Simulation summary

Calculations on lone nickel atom on a free-standing one-layer 1T-HfSe2 membrane with two Se vacancies, one in each face and as near each other as possible with rev-vdW-DF2 on r²SCAN+rVV10 geometries (remark: not checked against measurements; the empty opening is metastable) yield a through-sheet diffusion barrier from where the atom lands of 0.94 eV.

With r²SCAN, we obtain for a regular Si atom (as a self-trapping site) near the interface of monoclinic HfO2(001) on amorphous SiO2 (0.6 Å into the amorphous SiO2 from interface 1, at a site bonded to 4 O) (remark: one site in one model; one charge is only metastable; the carrier is trapped on other atoms nearby; the same calculation in HSE06 missed its lab check) an ε(0/-1) − E_VBM (monoclinic HfO2) of 4.84 eV.